O₈Sr₂Zr₃ [C2/m] | r2SCAN meta-GGA | high-frequency dielectric constant ε_∞ 3.65 | ionic dielectric constant 12.3 | refractive index n 1.91 | Δn 0.194 | below-gap reflectance 0.098 | optical polarizability 22.4 Å³ per formula unit